Task: estimate the RPBE//rev-vdW-DF2 result for the surface reaction SiCl2(ads) → SiCl(ads) + Cl(ads) on ScSi(010) with mixed Sc/Si termination (c < a < b) (remark: the saddle is mainly another motion than the bond's breaking; the top lies below the separated reactants or products).
Answer: activation barrier relative to the adsorbed reactant -0.01 eV and transition-state energy relative to the gas-phase reactant -2.39 eV

Task: estimate the DD-PBE0 result for F on O's site in amorphous In-Ga-Zn oxide (In:Ga:Zn = 2:1:1) (mean over sites) (remark: a learned potential made the glass; not checked against measurements).
Answer: Fermi level, counted upwards from the conduction band minimum, at which the ion takes two electrons and parts into a neutral O vacancy and a distant ion (charge +1) 0.32 eV

Task: estimate the r2SCAN result for Ir migration by the interstitial mechanism in Nb (Im-3m) (remark: this method missed its lab check).
Answer: highest saddle-point energy relative to the substitutional solute 3.71 eV

Task: estimate the LAK ΔSCF on r2SCAN geometries result for an O atom (of a hydroxyl; neighbours Ga at 2.15 Å (which has 5 O), In at 2.16 Å (5 O), In at 2.35 Å (6 O); H at 0.979 Å; 0.98 Å from the defect) at interstitial H (charge +1; as a hydroxyl; nearest metals Ga at 2.5 Å, In at 2.6 Å, In at 2.9 Å, Ga at 3.1 Å and Ga at 3.2 Å) in amorphous indium-gallium oxide (1:1 In:Ga) (remark: a learned potential made the glass; without the cell's charged background, about 0.2 eV higher per unit of positive charge).
Answer: O 1s core-level shift (CLS) from the mean O binding energy in the pristine film 1.46 eV

Q: What does rev-vdW-DF2//r2SCAN+rVV10 give for the ligand transfer F* + SiH4 → H* + SiH3F, which hands H to a top Li atom (originally bonded to 5 F) on LiF(100) (1.18 nm² cell) (remark: r2SCAN+rVV10 missed its lab check on barriers; no saddle was found; the product has a lower form)?
A: The activation energy from the adsorbed state is 3.43 eV and the overall activation energy with desorption included, taken as the largest climb from any state to a later one is 3.43 eV.

Q: What does rev-vdW-DF2 give for the reaction CH3CH2I* → CH2CH2I* + H* on Mo(110) precovered with 8.9 Cl per nm² (1.12 nm² cell) (remark: not checked against measurements; the layer rearranges into a higher form than its reference, and a lower one may exist)?
A: The reaction energy relative to isolated adsorbed species, without coadsorbate interactions is 1.21 eV.

Task: estimate the r2SCAN+rVV10 result for an O atom (bonded to Ti of the surface) of adsorbed atomic O on NH-terminated TiN(111) (1 ML of NH on the sites of the next N layer) (surface concentration Γ = 1.08 nm⁻²) (remark: an idealized termination; a bond of the surface opens).
Answer: adsorbate–surface O–Ti bond length 1.64 Å and Δz above the uppermost heavy atom of the adsorbate-free surface 2.4 Å

Q: What does r2SCAN on HSE06 geometries give for a complex of a substitutional Se impurity and a substitutional Al impurity in c-elemental silicon (charge 0, spin 1/2, about C3v symmetry, nucleus: Si with 4 Si at 2.36 Å, 3.7 Å from the atom with the most spin, mean of 6 alike) (remark: probably depends on the cell's size)?
A: The spin-up minus spin-down electron count in the atom's Voronoi cell is 0.013 electrons.

Task: estimate the RPBE//rev-vdW-DF2 result for CHCHCCHCH2CHC(ads) → CCHCH2CHCCHC(ads) + H(ads) on the Pt(111) surface.
Answer: activation barrier relative to the adsorbed reactant 0.96 eV

Q: What does binary-encounter-Bethe (BEB) theory on G0W0 levels//ωB97X-D3(BJ) give for gaseous Se(SiH3) (name: (silyl)selenium) (remark: not checked against measurements)?
A: The total electron impact ionisation cross-section at 70 eV is 9.06 Å², the total electron impact ionisation cross-section at 100 eV is 8.30 Å², the total electron impact ionisation cross-section at 200 eV is 6.02 Å², the total electron impact ionisation cross-section at 500 eV is 3.30 Å² and the total electron impact ionisation cross-section at 1000 eV is 1.94 Å².

Task: estimate the r2SCAN result for an In atom (bonded to 4 O at 2.03 to 2.15 Å) in amorphous In-Zn oxide (In:Zn = 2:1) (defect-free, quenched sample 8) (remark: such values missed their lab check, which had only other elements; a learned potential made the glass).
Answer: ¹¹⁵In NMR quadrupolar coupling parameter C_Q -329 MHz and EFG tensor asymmetry 0.48

Task: estimate the r2SCAN-D4/SMD//B3LYP-D4 result for Si nitride Si-N scission by HF (Si(OH)3-NH2 cluster, aqueous phase) (6 additional explicit water molecules, 1 M etchant, associative mechanism) (remark: this method missed its lab check; ωB97M-V's Si-N barriers are far below those from measured etch rates).
Answer: Gibbs free energy barrier at 25 °C (largest rise from the reactants or any preceding minimum) 31.2 kJ/mol and log10(k_Eyring/s⁻¹) per bond at 25 °C with 1 mol/L etchant 7.3

Task: estimate the rev-vdW-DF2 result for the reaction Ir(acac)(CO)2* + O* → Ir(CO)2* + CH3C(O)2CHC(CH3)O* on Ir(111) precovered with 7.4 O per nm² (1.61 nm² cell, acac: acetylacetonate) (remark: this method missed its lab check on clean surfaces' barriers; the barrier may be far too high, as the path may not begin at the reactant's lowest pose; the barrier may be too low, as DFT didn't follow the whole path; DFT didn't follow the whole path).
Answer: E_a relative to separately adsorbed reactants 2.72 eV

Task: estimate the r2SCAN on HSE06 geometries result for Re on Ga's site in InGaZnO4 (P2/m) (Ga and Zn ordered in rows, charge +1, spin 3/2, about C1 symmetry, nucleus: Ga with 5 O at 1.85 to 2.21 Å, 3.5 Å from the atom with the most spin) (remark: the isotropic part lacks core polarization; in a test radical the isotropic part was over 25% off the all-electron value).
Answer: ⁶⁹Ga isotropic hyperfine coupling 97.3 MHz and dipolar hyperfine coupling T(⁶⁹Ga) (A∥ = A_iso + 2T) 2.62 MHz

Task: estimate the LDA result for perovskite BaZrO3 with 2 Bi substituting for Ba and 1 Ba vacancy per 8 formula units (most stable configuration found, fully relaxed, P4mm symmetry, pseudocubic a ≤ b ≤ c) (remark: the same calculation in PBEsol on the r2SCAN+rVV10 structure missed its lab check).
Answer: electronic dielectric constant along a 4.98, optical dielectric constant along the b axis 4.98 and ε_∞ along c 4.99

Q: What does r2SCAN with HSE06 band edges give for interstitial Cu in Ga7AlAs8 (F-43m) (an ordered alloy) (remark: a lower state may be missing; spin-orbit coupling matters here, and is left out; less sure for a partly filled d or f shell; a charge may not be stable; the guest may have taken a host atom's site)?
A: The (+/-) transition level above the valence band is 1.45 eV and the (+/-) transition level below the conduction band is 0.04 eV.

Task: estimate the r2SCAN+rVV10 result for initially unpassivated ZrN(100) with hydrogen adsorbed to an areal density of 9.5 atoms/nm² (surface area of 0.84 nm² per cell).
Answer: electron work function 4.63 eV and change in work function from the unmodified surface 2.34 eV

Q: What does HSE06 give for Cr migration by the interstitial mechanism in rhombohedral LaAlO3 (R-3c) (path: the lowest for long-range travel, charge +2) (remark: not checked against measurements)?
A: The diffusion barrier is 2.05 eV.

Task: estimate the HSE06//r2SCAN+rVV10 result for initially unpassivated GaN(10-10) with chlorine adsorbed to an areal density of 6.1 atoms/nm² (surface area of 0.99 nm² per cell) (remark: a rebuilt layer, which a real surface needn't reach).
Answer: highest occupied energy level in the top half of the slab with respect to vacuum -7.13 eV and LUMO level of the upper half of the slab relative to vacuum -4.33 eV

Q: What does HSE06-D3(BJ)//r2SCAN+rVV10 give for the ligand transfer O* + PF5 → O-PF4* + F*, which hands F to a top Mg atom (originally bonded to 5 O) on unpassivated MgO(100) surface (surface area of 1.41 nm² per cell) (remark: not checked against measurements)?
A: The reactant adsorption energy before reaction (negative means binding) is -2.94 eV.

Q: What does HISS + transition-state theory with a kT/h prefactor give for an O vacancy near the interface of amorphous Al2O3 on SnO(001) (2.7 Å into the amorphous Al2O3 from interface 1, total charge +1, reaction: H in the O vacancy → the vacancy + H on a nearby anion) (remark: one path at one site in one model; an end point may not be fully relaxed; not checked against measurements)?
A: The log10 of the ZPE-corrected forward rate constant in s⁻¹ at 125 °C is -17.4 and the log10 of the ZPE-corrected forward rate constant in s⁻¹ at 400 °C is -4.8.

Task: estimate the HSE06 on r2SCAN+rVV10 geometries result for tetragonal (P42/nmc) Hf0.75Zr0.25O2 with Ti on 6.25% of the cation sites (stress-free, one quasi-random Hf23Zr7Ti2O64 cell) (remark: not checked against measurements).
Answer: calculated energy gap (counting any defect levels) 5.20 eV

Task: estimate the rev-vdW-DF2 result for CHCHCH/Mo5Si3(110) (Si-terminated) (remark: this method missed its lab check).
Answer: formation energy w.r.t. CH4(g) + H2(g) 2.89 eV

Task: estimate the r2SCAN on HSE06 geometries result for a Sc dopant on a Si site in sinoite (disilicon dinitride oxide) (charge +1, spin 1, about C1 symmetry, nucleus: Si with 1 O at 1.61 Å and 3 N at 1.71 to 1.75 Å, 1.75 Å from the atom with the most spin).
Answer: spin-up minus spin-down electron count in the atom's Voronoi cell -0.008 electrons

Task: estimate the r2SCAN result for an O atom (neighbours Ga at 1.81 Å (which has 4 O), Ga at 1.86 Å (4 O), In at 2.12 Å (6 O); 2.06 Å from the defect) at an O vacancy (charge +2; the missing O was bonded to 1 In and 2 Ga; nearest metals Ga at 2.3 Å, Ga at 2.4 Å, In at 2.6 Å, Zn at 2.8 Å and Ga at 3.1 Å) in amorphous In-Ga-Zn-O (In:Ga:Zn = 2:3:1) (remark: such values missed their lab check; a learned potential made the glass; includes a lasting rearrangement of the glass).
Answer: ¹⁷O quadrupolar coupling constant C_Q 5.00 MHz and EFG tensor asymmetry 0.51

Q: What does LAK on r2SCAN+rVV10 geometries give for 2H-MoTe2 (P63/mmc) with Re on 2% of the Mo sites (2.6×10²⁰ cm⁻³) (bulk layered crystal, periodic array of neutral dopants, at the undoped r2SCAN+rVV10 lattice, site symmetry mm2, no spin-orbit coupling) (remark: not checked against measurements; another form is close in energy, and other methods may prefer it; one dopant per cell can't show mixed charge states)?
A: The number of free carriers per dopant atom in the host bands is 0.00.

Task: estimate the r2SCAN+rVV10 result for initially bare cubic TaN(100), after adsorbing 15.6 H per nm² (0.77 nm² cell) (remark: a rebuilt layer, which a real surface needn't reach; r2SCAN+rVV10's magnetism here may be an artefact; the slab may be too thin; the starting surface has a lower form).
Answer: initial-state mean Bader charge of the surface tantalum atoms that go on to bond 3 added H 1.90 e, mean Bader charge of surface Ta bonded to 3 added H, after modification 1.68 e, starting mean length of the surviving Ta–N back bonds at surface Ta to which 3 added H will be bonded 2.220 Å and mean d(Ta–N) of intact back bonds, post-modification, surface Ta with 3 added H 2.351 Å

Task: estimate the r2SCAN+rVV10 result for one Ca adatom on unsupported graphene with a divacancy whose 4 edge carbons are replaced in alternation by N and O (where the atom settles on the sheet) (remark: this method missed its lab check).
Answer: d_⊥ from the sheet mid-plane 1.20 Å

Q: What does HSE06 on r2SCAN geometries give for an O atom (bonded to 3 In and 1 Ga; 3.62 Å from the defect) at an O vacancy (charge 0; the missing O was bonded to 1 In, 2 Ga and 1 Zn; nearest metals Ga at 1.5 Å, Zn at 1.8 Å, In at 2.3 Å, Ga at 2.8 Å and Zn at 3.1 Å) in amorphous In-Ga-Zn oxide (In:Ga:Zn = 1:4:1) (remark: such values missed their lab check; a learned potential made the glass)?
A: The ¹⁷O quadrupolar coupling constant C_Q is 3.60 MHz.

Task: estimate the PBEsol ΔSCF on HSE06 geometries result for an O atom (bonded to 2 Si at 1.60 to 1.63 Å with an angle of 143°; 2.6 Å from the defect's centre; 1.3 Å into the Si0.5Ge0.5 from the interface) at interstitial H (charge +1; 1.8 Å into the Si0.5Ge0.5 from the interface) in a stack of SiO2 on Si0.5Ge0.5(001) strained to Si (remark: atoms' shifts narrowly missed their lab check; one small model of the interface; the alloy is an ordered stand-in; includes a wider rearrangement of the stack; a final state kept from drawing electrons into an empty level; includes this model's interface dipole).
Answer: O 1s core-electron binding energy shift (ΔCEBE), zeroed at the interior average of the amorphous SiO2 film without the defect -0.87 eV, initial-state component of the O 1s binding-energy shift, referenced to the average peak position inside the pristine a-SiO2 0.44 eV and final-state shift ΔE_FS(O 1s) vs. the mean line inside a-SiO2 without the defect -1.31 eV

Task: estimate the result of a mean-field microkinetic model on RPBE//rev-vdW-DF2 (worse than guessing on published processes) for the thermal Ru(Me-amd)2(CO)2/O3/H2 ALD process for Ru on Ru(10-15) (doses: 10 Pa for 2 s then 100 Pa for 10 s then 100 Pa for 10 s, with 5 s purges, Me-amd: N,N'-dimethylacetamidinate) (remark: this model missed its lab check; every site acts as a step edge in the model; the precursor already loosens a ligand as it lands; the model has no sink for the precursor's carbon, so any that stays limits growth; near this end, growth that counts as self-limited may still rise with the dose).
Answer: lower limit of the ALD temperature window (scanned from 50 to 400 °C) 200 °C

Task: estimate the detailed balance with unit sticking on rev-vdW-DF2 result for H2O adsorbed on Al/Cu-terminated η2-CuAl(001) (axes b < c < a) (remark: this method missed its lab check on binding energies).
Answer: common logarithm of the desorption rate coefficient k_des in s⁻¹ at 200 °C 8.1, common logarithm of the desorption rate coefficient k_des in s⁻¹ at 300 °C 9.4 and common logarithm of the desorption rate coefficient k_des in s⁻¹ at 400 °C 10.2